First-principles data

O2Pd (P6_3mc), +1.5% biaxial strain parallel to (0001) by HSE06+D3(BJ) → theoretical VBM–CBM gap 2.45 eV
MgPd2 (Fd-3m) by MS0 (remark: doubtful) → density of states within about 0.2 eV of the Fermi energy 0.537 states/eV per atom
NbPtS3Se (P3m1) by GFN1-xTB (tight binding) (remark: doubtful: it relaxed to a cell whose proportions differ from the given one's by over 8%) → mean atomic volume 15.3 Å^3/atom
CoIrNb (P6_3/mmc), +3.6% axial strain in the [11-20] direction by r2SCAN → lowest ω_opt(Γ) (< 0 if imaginary) 81.73 cm-1
CdHg3STe3 (Amm2) by HSE06 → mean atomic volume 32.8 Å^3/atom
In (Cmcm) by MS2 → density of states within about 0.2 eV of the Fermi energy 0.464 states/eV per atom
N2Ti3 (R-3c) by PBEsol → density of states within about 0.2 eV of the Fermi energy 0.414 states/eV per atom
β-SiZr, +1.2% axial strain in the [010] direction by HISS (remark: without LO-TO splitting) → highest optical phonon frequency at Γ 412 cm-1
CoIr2NiSi2 (I-4) by PET-OMat-S (machine-learned potential) → bulk modulus K 202 GPa
BaZn2GeAl (I4mm) by vdW-DF3-opt2 → density of states within about 0.2 eV of the Fermi energy 0.338 states/eV per atom
Ni5Re (P-62m) by PBEsol → density of states within about 0.2 eV of the Fermi energy 1.302 states/eV per atom, arithmetic mean of the Voigt and Reuss shear moduli 94.99 GPa, Hill-averaged Young's modulus 254.9 GPa, elastic stiffness constant C11 434.7 GPa, elastic stiffness constant C12 211.6 GPa, elastic stiffness constant C13 166.9 GPa
Cd4S6SeZn3 (R3m), at a pressure of 1 GPa by r2SCAN (remark: without LO-TO splitting) → highest optical phonon frequency at Γ 341 cm-1
LiSbSe2 (R-3m) by WC → theoretical Eg (direct) 0.528 eV
BiBr3Sr3 (Pm-3m) by PET-OMAD-S+D3(BJ) (machine-learned potential) → bulk modulus K 30 GPa
AlAsIn3P3 (Pmm2) by r2SCAN (remark: without LO-TO splitting) → highest optical phonon frequency at Γ 394 cm-1
LuInS2 (P63/mmc) by MACE-MPA-0 (machine-learned potential) → lowest ω_opt(Γ) (< 0 if imaginary) 31.74 cm-1